DFT results

- Cr5Ge3C (P63/mcm): r2SCAN+rVV10 shear modulus 82 GPa, Young's modulus 186 GPa